Simulation summary

| Compound | Space group | System | Functional | Remark | Result |
|---|---|---|---|---|---|
| gaseous Te(OH)(OiPr)⁺ | - | doublet, cation of: hydroxo(isopropoxo)tellurium | ωB97X-D3(BJ) | - | shortest Te–O bond length (central atom to ligand) 1.869 Å; longest Te–O distance from the central atom to a ligand 1.875 Å; angle between two Te–O bonds 94 degrees |
| amorphous In-Ga oxide (In:Ga = 2:1) | - | O atom (bonded to 2 In and 1 Ga at 1.84 to 2.24 Å), defect-free, quenched sample 1 | LAK on r²SCAN geometries | such values missed their lab check; a learned potential made the glass | ¹⁷O quadrupole coupling constant (C_Q) 4.06 MHz |
| gas-phase dissociative ionization e⁻ + HfCl3(Me-amd) → HfCl2(Me-amd) + Cl⁺ + 2 e⁻ | - | Me-amd: N,N'-dimethylacetamidinato | r²SCAN-D4//ωB97X-D3(BJ) | not checked against measurements | thermochemical threshold Eth(0 K) 18.22 eV |
| low-density a-InGaZnO4 (ρ = 4.75 g/cm³) | - | Ga atom (bonded to 4 O; 3.30 Å from the defect) at an O vacancy (charge +2; the missing O was bonded to 1 In, 1 Ga and 1 Zn; nearest metals Zn at 2.3 Å, In at 3.3 Å, Ga at 3.3 Å and In at 3.6 Å) | LAK on r²SCAN geometries | such values missed their lab check; a learned potential made the glass; the sign means little, as η is near 1 | gallium-71 quadrupolar coupling C_Q 33.4 MHz |
| 4H-silicon carbide | P63mc | point defect Sn_Si, 2b site, CN = 4 (C), d_avg = 1.89 Å | r²SCAN with HSE06 band edges | - | only stable charge state q 0.00 e |
| bond scission in SiF2N(CH3)2* giving N(CH3)2* and SiF2* on C49-TiSi2(021) terminated by Si atoms (lattice constants a < c < b) | - | - | RPBE//rev-vdW-DF2 | - | transition-state energy relative to the adsorbed reactant 0.43 eV |
| gas-phase reaction B(OEt)3 → BH(OEt)2 + MeCHO | - | - | ωB97M-V//PBE0-D3(BJ) | not checked against measurements | one-step activation enthalpy at 298 K 284.7 kJ/mol; one-step free-energy barrier, ΔG‡, at T = 298 K and p = 1 bar 282 kJ/mol; one-step free-energy barrier, ΔG‡, at T = 500 K and p = 1 bar 279 kJ/mol; one-step free-energy barrier, ΔG‡, at T = 700 K and p = 1 bar 277 kJ/mol |
| CH3NC(CH3)NCH* → CH3NC(CH3)NC* + H* on Ni(111) | - | - | rev-vdW-DF2 | not checked against measurements | ΔE of reaction with adsorbates at infinite separation -0.38 eV |
| aqueous oxidation of the Si-Si bond of SiH2(OH)-Si(GeH3)3 (a cluster model of SiGe) by peracetic acid | - | 3 extra explicit H2O, [etchant] = 1 M, multistep oxidation pathway | LC-ωPBE-D3(BJ)/SMD//B3LYP-D4 | this method missed its lab check; the change with temperature is unreliable | per-bond log10 TST rate (rate in s⁻¹) for 1 M etchant at T = 80 °C -3.2 |
| PhEt adsorbed on Ru(10-11) | - | PhEt: ethylbenzene | rev-vdW-DF2 | - | closest C(ads)–Ru(surf) contact 2.15 Å; length of the longest C-C bond within the adsorbed species 1.52 Å |
| gas-phase dissociative ionization e⁻ + PHMe2 → PHMe⁺ + CH3 + 2 e⁻ | - | - | r²SCAN-D4//ωB97X-D3(BJ) | not checked against measurements | thermochemical threshold Eth(0 K) 11.68 eV |
| polar orthorhombic (Pca21) HfO2 | - | (011) film at +2% biaxial strain, uniform polarization reversal through the tetragonal structure | DFT (LDA) | not checked against measurements; the tetragonal structure is distorted | polarization switching barrier 82.4 meV per formula unit; Ps = ΔP/2 along the c axis 52.1 μC cm⁻² |